Simulation summary

Crystal & System & Theory & Remark & Largest atomic shift in the 2D host lattice [Å] & Total magnetic moment [μ_B] \\
\hline
single CH4 molecule on freestanding graphene with a pore formed by removing one six-carbon ring and substituting N for the 6 edge atoms & dissociated and chemisorbed & r2SCAN+rVV10 & one such state, which may not be the lowest & 0.38 & 0.00 \\